DFT results

With r2SCAN+rVV10, we obtain for PdGeTe₃ in C2/m a computed band-gap energy of 0.28 eV. Calculations on BiRu₂O₆ in P3̄1m with r2SCAN yield a computed band-gap energy of 0.20 eV. With HSE06, we obtain for a substitutionally disordered alloy of NiₓCa₁₋ₓNb₂O₆ (x = 0.5) in Pbcn a computed band-gap energy of 4.57 eV. With HSE06, we obtain for a substitutionally disordered alloy of (VₓIn₁₋ₓ)₂O₃ (x = 0.625) in C2/c a computed band-gap energy of 2.52 eV. Calculations on a substitutionally disordered alloy of MgTe₁₋ₓOₓ (x = 0.062) in P6₃mc with HSE06 yield a computed band-gap energy of 2.42 eV. Calculations on a substitutionally disordered alloy of Cu₂ZnGeS₃.₅₈₃Se₀.₄₁₇ in I4̄2m with HSE06 yield a computed band-gap energy of 1.54 eV. With HSE06, we obtain for a random alloy of Ti0.875Hf0.125O2 in Pbca a computed band-gap energy of 3.98 eV. With HSE06, we obtain for a substitutionally disordered alloy of SnₓHf₁₋ₓSe₂ (x = 0.889) in P3̄m1 a computed band-gap energy of 1.14 eV.